First-principles data

LDA run on W₂CSi (space group #44) finished: energy of formation = 0.21 eV/atom